DFT results

Task: estimate the SevenNet-0+D3(BJ) (machine-learned potential) result for PbGeO4 (space group Cmmm) (remark: doubtful: the cell is unstable against strain in DFT).
Answer: bulk modulus 164 GPa

Q: What does r²SCAN give for VWZr2O8 (space group Cmmm)?
A: The volume is 12.0 Å³/atom.

Task: estimate the GGA-PBEsol result for NbTaAgLiO6 (space group R3) (uniaxial strain ∥ [1-100]: +2%, transverse dimensions constant) (remark: doubtful).
Answer: hole mass (harmonic mean over directions) 1.780 m_e

Q: What does GGA-PBEsol give for Sr2HfSnO6 (space group P4/m)?
A: The static dielectric constant is 39.0.

Q: What does GGA-PBE give for TiO2 (space group P3221) (-1.6% biaxial strain in the (0001) plane)?
A: The strain normal to the (0001) plane is 2.077 %.

Task: estimate the SevenNet-0 (machine-learned potential) result for an atomically thin sheet of In2SeS (remark: without LO-TO splitting).
Answer: highest zone-center phonon frequency 269 cm-1

Task: estimate the r²SCAN result for caesium magnesium bromide (space group P63/mmc).
Answer: mean electron effective mass 0.32 m_e

Task: estimate the GGA-PBEsol result for SnSi3 (space group Fmm2) (+3% uniaxial strain along [001]).
Answer: lattice constant a 4.000 Å, lattice constant b 9.478 Å, lattice constant c 10.47 Å, density 3.396 g/cm³, mean distance to the nearest neighbour 2.425 Å and shortest distance from Sn to its first shell of neighbours 2.565 Å

Task: estimate the PET-OMAD-S (machine-learned potential) result for InTlCd4Sr2 (space group R-3m).
Answer: shear modulus (Hill average) 9.09 GPa, Young's modulus (Hill average) 25.15 GPa, elastic constant C11 53.17 GPa, elastic constant C12 29.79 GPa, elastic constant C13 25.79 GPa and elastic constant C33 57.10 GPa

Task: estimate the PET-MAD-S 1.6 (machine-learned potential) result for TcO3 (space group Pm-3m) (remark: without LO-TO splitting).
Answer: highest zone-center phonon frequency 633 cm-1

Task: estimate the GGA-PBEsol result for Cd3SSeTe (space group P3m1).
Answer: shear modulus (Hill average) 14.64 GPa, Young's modulus (Hill average) 40.00 GPa, elastic constant C11 73.26 GPa, elastic constant C12 39.57 GPa, elastic constant C13 35.28 GPa and elastic constant C33 80.70 GPa

Task: estimate the PET-MAD-S 1.6 (machine-learned potential) result for Mg4SeTe3 (space group P3m1) ((0001) in-plane biaxial strain of -0.5%).
Answer: energy relative to the unstrained cell 0.311 meV/atom and mean in-plane stress, positive in tension -0.319 GPa

Q: What does r²SCAN give for Y2GeSiO7 (space group Cm) (-1.5% uniaxial strain along [001])?
A: The lattice constant a is 6.971 Å, the lattice constant b is 9.133 Å, the lattice constant c is 4.774 Å, the density is 4.361 g/cm³, the mean distance to the nearest neighbour is 1.779 Å and the shortest distance from Ge to its first shell of neighbours is 1.733 Å.

Q: What does SevenNet-0 (machine-learned potential) give for Al3Ga3In2N8 (space group Cm) (+0.5% strain applied along the [001] axis)?
A: The energy relative to the unstrained cell is 0.222 meV/atom and the uniaxial stress, positive in tension is 1.155 GPa.

Task: estimate the BLYP result for Sn6Cu5Au (space group C2/m).
Answer: density of states within about 0.4 eV of the Fermi level 0.383 states/eV per atom

Q: What does MACE-MPA-0+D3(BJ) (machine-learned potential) give for trigonal caesium antimony bromide (+1% strain applied along the [1-100] axis)?
A: The energy relative to the unstrained cell is 0.187 meV/atom and the uniaxial stress, positive in tension is 0.164 GPa.